{"formula": "NiAs2", "sg": "Fm-3m, cubic", "xc": "LDA", "electronic density of states near the Fermi level (within about 0.2 eV) [states/eV per atom]": 0.301, "⟨v_F⟩ [10⁵ m/s]": 5.549}
{"formula": "Sn2SSe2Te", "sg": "P3m1", "xc": "r²SCAN+rVV10", "electronic density of states near the Fermi level (within about 0.2 eV) [states/eV per atom]": 0.516}